DFT results

When K3Mg3Mn2Zn7P9 (Cm) is calculated with r2SCAN, the D_calc is 3.46 g/cm3, the decomposition energy ΔEd (compound minus competing phases) is 4 meV/atom and the cohesive energy (E_coh) is 2.86 eV per atom.

We ran r2SCAN on Fe5SiB2 (I4/mcm) and found that its G is 126 GPa and its modulus of elasticity is 314 GPa.

When Ni2MnGa (No. 139) is calculated with PBEsol, the D_calc is 8.67 g/cm3, the decomposition energy ΔEd (compound minus competing phases) is 24 meV/atom and the Fermi-level density of states is 0.39 per eV per atom. In experiments on Ni2MnGa (L2_1, Fm-3m), the density is 8.22 g/cm³ (single crystal, X-ray density from cell with a = 5.805 A, X-ray diffraction).

When Hf7Si (No. 229) is calculated with r2SCAN, the formation enthalpy is 0.05 eV per atom.

We ran r2SCAN+U, with Gd³⁺ and U = 5 eV on GdY3RuI5 (No. 1) (U: 5, valence: 3) and found that its uppermost filled 4f level position calculated with r2SCAN + Hubbard U is -8.8 eV and its lowest-lying empty 4f level position calculated with r2SCAN + Hubbard U is 2.9 eV.

When Ba2NiRuTe6 (No. 4) is calculated with r2SCAN, the D_calc is 6.24 g/cm3, the decomposition energy ΔEd (compound minus competing phases) is 76 meV/atom, the cohesive energy (E_coh) is 3.82 eV per atom and the Fermi-level density of states is 0.22 per eV per atom.

When NbAsS5 (No. 5) is calculated with r2SCAN+rVV10, the atomic volume is 25.5 Å³ per atom.

When TiGe2O6 (P42/mnm) is calculated with r2SCAN+U, the formation enthalpy is -2.35 eV per atom.

When alpha-strontium bromide is calculated with r2SCAN, the K0 is 24 GPa.

When TaCoB2 (No. 63) is calculated with r2SCAN, the atomic volume is 9.3 Å³ per atom.

When Y2AgNiO5 (No. 143) is calculated with r2SCAN+U (remark: the magnetic order is undecided), the maximum on-site magnetic moment is 1.59 μB and the absolute spin polarisation at the Fermi level is 97 %.

We ran the learned potential PET-MAD, at its own relaxed structure and not DFT's on ScWP2 (No. 129) and found that its equilibrium volume predicted by a machine-learned interatomic potential is 20.28 Å³ per atom, its MLIP formation energy (MLIP-relaxed structures) is -0.698 eV per atom and its ΔE_MLIP vs. competing phases (all phases MLIP-relaxed) is 357 meV/atom.

We ran r2SCAN on ordered Sc0.4Ga0.6N (No. 31) and found that its formation enthalpy is -1.23 eV per atom.

When MgSi2Se5 (C2/m) is calculated with r2SCAN+rVV10, the D_calc is 3.85 g/cm3, the decomposition energy ΔEd (compound minus competing phases) is 30 meV/atom and the cohesive energy (E_coh) is 3.85 eV per atom.

When MgHfPt2Sb2 (I-42d) (start: HSE06) is calculated with G₀W₀@HSE06 with spin-orbit coupling, the G₀W₀ margin of the topological class is 0.12 eV and the E_inv (G0W0, negative for inverted bands) is 0.12 eV.

We ran r2SCAN on a (101)-oriented surface of ordered Ta0.25Nb0.75BeB (No. 101) and found that its surface formation energy is 3.37 J/m^2.

We ran r2SCAN+rVV10 on MgZr2SnO6 (No. 193) and found that its D_calc is 4.71 g/cm3, its decomposition energy ΔEd (compound minus competing phases) is 314 meV/atom and its cohesive energy (E_coh) is 6.30 eV per atom.

We ran r2SCAN+U on Ni3Cr2O6 (C2/m) and found that its formation enthalpy is -1.69 eV per atom.

When orthorhombic Y2TiO5 is calculated with r2SCAN, the atomic volume is 12.9 Å³ per atom.

When Ta4SnAs5 (No. 25) is calculated with r2SCAN+rVV10, the formation enthalpy is -0.40 eV per atom.

When Zn2O(CN2) (No. 156) is calculated with r2SCAN+rVV10, the formation enthalpy is -0.61 eV per atom.

When manganese ditelluride (No. 164) is calculated with r2SCAN with spin-orbit coupling in second variation, the r2SCAN orbital moment on the atom with the largest magnetic moment is 0.053 μB.

We ran r2SCAN on a (112)-oriented surface of CrMnFeC (No. 33) and found that its surface formation energy is 2.24 J/m^2.

When GeMo2O7 (No. 4) is calculated with r2SCAN+rVV10, the formation enthalpy is -2.03 eV per atom.

We ran r2SCAN on MoCoPt2 (No. 51) and found that its formation enthalpy is -0.21 eV per atom.

We ran r2SCAN on ferroelastic lead(II) phosphate and found that its D_calc is 7.26 g/cm3, its decomposition energy ΔEd (compound minus competing phases) is -13 meV/atom and its cohesive energy (E_coh) is 4.98 eV per atom. Experiment gives Pb3(PO4)2 (C2/c) a density of 7.38 g/cm³ (low-temperature monoclinic, single crystal, directly measured density).

We ran HSE06 on Sr2AlGeRu2O10 (P2/c) and found that its average altermagnetic spin splitting (HSE06) is 0.019 eV.

When NbVO4F2 (No. 14) is calculated with r2SCAN+rVV10, the calculated band gap is 2.26 eV.

When CaSO4 (P-3) is calculated with r2SCAN, the formation enthalpy is -2.27 eV per atom. Measurements on CaSO4 (insoluble anhydrite, Cmcm) find a formation enthalpy of -1434.1 kJ/mol (298.15 K).

We ran r2SCAN+U on Fe2F5 (No. 2) and found that its D_calc is 3.71 g/cm3 and its decomposition energy ΔEd (compound minus competing phases) is 38 meV/atom.

We ran r2SCAN on Ni4AlSi3 (Pm) and found that its G is 68 GPa and its modulus of elasticity is 179 GPa.

When SrSn2Se5 (No. 56) is calculated with r2SCAN+rVV10, the formation enthalpy is -0.89 eV per atom.